Calculated properties

| Crystal | Case | Functional | Remark | Result |
|---|---|---|---|---|
| bare W(110) | MoCl5 adsorbed on a full inhibitor layer of butanethiol (bound by BuSH → C4H9S* + ½ H2; 6.1 per nm²), less one molecule per cell,, 1.48 nm² cell | transition-state theory on rev-vdW-DF2//r2SCAN+rVV10 | not checked against measurements; it binds more strongly between the inhibitors; the adsorbed precursor is ionized, so this holds only at about one per cell; the reference layer relaxed to a lower form; with estimated vibrations | Arrhenius activation energy for molecular desorption (400 °C) 1.61 eV; log10 k_des (k_des in s⁻¹) for desorption of the intact molecule at 250 °C 1.3; log10 k_des (k_des in s⁻¹) for desorption of the intact molecule at 400 °C 4.8; log10 k_des (k_des in s⁻¹) for desorption of the intact molecule at 550 °C 7.0 |
| clean copper (111) surface | (tert-butylimido)tris(dimethylamido)tantalum adsorbed on a full inhibitor layer of aniline (bound by aniline → C6H6N* + ½ H2; 5.4 per nm²), less one molecule per cell,, supercell area of 1.48 nm² | optB88-vdW//r2SCAN+rVV10 | not checked against measurements | molecular adsorption energy (negative if bound) -0.92 eV |
| amorphous SiO₂ with 4.1×10¹⁴ OH/cm² | reaction O-H* + Y(MeCp)3 → O-Y(MeCp)2* + MeCpH (Y(MeCp)3 = tris(methylcyclopentadienyl)yttrium), supercell area of 1.45 nm² | optB88-vdW//r2SCAN+rVV10 | not checked against measurements; one patch of a glass that a learned potential made; the slab has a lower form | reaction energy to the adsorbed products, relative to the separated reactants -2.06 eV; overall energy change of reaction from isolated reactants to isolated products -1.02 eV; energy of the separated products relative to the separated reactants, with surface annealing -1.59 eV; reaction energy for desorption of the gaseous product 1.04 eV |
| amorphous HfO₂ with 6.7 OH/nm² after O-H* + Ru(cymene)(chd) → O-Ru(cymene)(chd·H)* | reaction Ru(cymene)(chd·H)* + H2 → RuH(cymene)* + chd·H2, 1.19 nm² supercell, gas pressure 10 Pa | transition-state theory on r2SCAN+rVV10 | not checked against measurements; a lower path may exist; an unconfirmed saddle; one patch of a glass that a learned potential made; with estimated vibrations | log10 of the site-normalised net rate (s⁻¹) at 150 °C, parallel reactions not considered -10.8; log10 of the site-normalised net rate (s⁻¹) at 250 °C, parallel reactions not considered -7.9; log10 of the site-normalised net rate (s⁻¹) at 350 °C, parallel reactions not considered -6.2; log10 of the site-normalised net rate (s⁻¹) at 450 °C, parallel reactions not considered -4.9 |
| clean ruthenium (0001) surface | reaction Hf(NMe2)4 → C8H23HfN4* + H* (by C-H scission; Hf(NMe2)4 = tetrakis(dimethylamido)hafnium) at a full inhibitor layer of octylphosphonic acid (bound by OctPO3H2 → PC8H18O3* + ½ H2; 5.7 per nm²), 1.57 nm² supercell, gas pressure 10 Pa | transition-state theory on optB88-vdW//r2SCAN+rVV10 | not checked against measurements; a structure isn't fully relaxed; a surface atom is drawn up, over an unknown barrier; from a constrained structure, not a true saddle; the final products' energy is unknown; with estimated vibrations | log10 of the site-normalised net rate (s⁻¹) at 150 °C, parallel reactions not considered -110.1; log10 of the site-normalised net rate (s⁻¹) at 250 °C, parallel reactions not considered -90.4; log10 of the site-normalised net rate (s⁻¹) at 350 °C, parallel reactions not considered -76.9 |
| clean TiN(100) surface | reaction ZrCp(NMe2)3 → Zr(C5H5)(NMe2)2* + NMe2* (ZrCp(NMe2)3 = (cyclopentadienyl)tris(dimethylamido)zirconium) at a full inhibitor layer of butanethiol (bound by BuSH → C4H9S* + ½ H2; 5.6 per nm²), less one molecule per cell,, supercell area of 1.78 nm² | rev-vdW-DF2//r2SCAN+rVV10 | not checked against measurements; from a constrained structure, not a true saddle; its electronic state is in doubt; the inhibitors move aside, over an unknown barrier; the reference layer relaxed to a lower form | activation barrier from the adsorbed state 5.73 eV |
| bare Mo(110) | MoF6 adsorbed on a full inhibitor layer of (dimethylamino)trimethylsilane (bound by SiMe3(NMe2) → SiC5H14N* + ½ H2; 2.0 per nm²), 1.54 nm² cell | r2SCAN+rVV10 | - | nearest-neighbor distance from the molecule's F to surface Mo 2.09 Å; h(Mo) of the precursor above the uppermost heavy atom of the unperturbed layer -0.6 Å; Bader charge of the adsorbate -1.55 e |